{"compound": "Dy-124 (Ba₂DyCu₄O₈)", "method": "DFT-r2SCAN", "non-4f contribution to the total magnetic moment [μB per formula unit]": 0.00}
{"compound": "AgPSe₃", "space_group": "P2₁/c", "method": "r2SCAN+rVV10", "density of states at the Fermi energy [per eV per atom]": 0.19}